vdW-DF-cx gives Mo₅Al (Cmmm) a density of states within about 0.2 eV of the Fermi level of 0.962 states/eV per atom.
DFT-r2SCAN predicts that PdRh2Al3 (P-3m1) (remark: doubtful: the cell and its end members may not have kept one structure) has an energy of mixing from RhAl and PdAl in the Pm-3m structure of 49.22 meV/atom.
DFT (LDA) gives CsBaBr₃ (I4/mcm) a volume of 41.2 Å³/atom.
DFT (LDA) gives La2SeF2Cl2 (R-3m) an energy of formation of -3.19 eV/atom.
r2SCAN+D3(BJ) predicts that BaZrSi₂O₇ (C2) has a calculated band gap of 4.94 eV.
DFT (LDA) predicts that Mg₃Y₄Al (P4/mmm) has a calculated band gap of 0.00 eV.
DFT-r2SCAN predicts that Cs₂NaGaF₆ (Fm3̄m) has a density of 4.805 g/cm³, a mean distance to the nearest neighbour of 2.200 Å, a lattice constant a of 8.676 Å and a mean distance from the Ga site to its 6 nearest neighbours of 1.917 Å.
DFT-r2SCAN predicts that Zn₃CdIn₂P₂N₈ (P1) (remark: without LO-TO splitting) has a top optical phonon of 924 cm-1.
PET-MAD-S 1.6 (machine-learned potential) predicts that Na₂InAsIBr₅ (P1) has an energy of formation of -1.10 eV/atom.
HSE03 predicts that Sc₂Co₅IrB₄ (Cmmm) has a density of states within about 0.4 eV of the Fermi level of 0.256 states/eV per atom.
DFT-r2SCAN gives NbWMo3 (Cmcm) a density of 11.65 g/cm³, a mean distance to the nearest neighbour of 2.739 Å, a lattice constant a of 4.500 Å, a lattice constant b of 15.91 Å, a lattice constant c of 4.497 Å and a mean distance from W to its 8 nearest neighbours of 2.763 Å.
evGW0@r2SCAN gives AgLi2LaP2 (P-3m1) (+3% uniaxial strain along [0001]) a calculated smallest direct gap of 0.687 eV.
r2SCAN+SOC gives Ta₄CN (P3̄m1) a density of states within about 0.2 eV of the Fermi level of 0.353 states/eV per atom.
r2SCAN+rVV10 gives Pb₃PtS₇Te (R3m) a volume of 25.9 Å³/atom.
DFT-PBEsol predicts that Ag₂BC₂ (I4/mmm) (on the lattice of Mg2BC2) (remark: without LO-TO splitting) has a top optical phonon of 1520 cm-1.
DFT-r2SCAN gives Hf₂Mo₂CN₃ (P4/mmm) an energy of formation of -0.95 eV/atom.